Computed values

orthorhombic LiCa₃Fe₁₂Ti₁₆O₄₈ (Fmm2) by r2SCAN+U => calculated electronic band gap 0.47 eV
rhombohedral Mg₃Si₆As₈ (R3̄m) by LAK => calculated electronic band gap 0.52 eV
tetragonal W₉Si₁₈H (I4̄m2), nonmagnetic calculation by DFT (r2SCAN) => calculated electronic band gap 0.00 eV
orthorhombic ReSbSiO₈ (C222₁) by hybrid DFT (HSE06) => calculated electronic band gap 4.04 eV
Ca3V2O8 (C2/m) by hybrid DFT (HSE06) => calculated electronic band gap 5.09 eV; vs expt.: Ca3V2O8 (R3c): optical gap = 3.5 eV (fundamental absorption boundary, optical absorption)
orthorhombic K₂Ti₂O₅ (Pbam) by DFT (r2SCAN) => calculated electronic band gap 2.78 eV
trigonal AuB₆N₄ (P3̄) by hybrid DFT (HSE06) => calculated electronic band gap 0.00 eV
cubic Ag₃Ga₃Te₂O₁₂ (Ia3̄d) by hybrid DFT (HSE06) => calculated electronic band gap 1.73 eV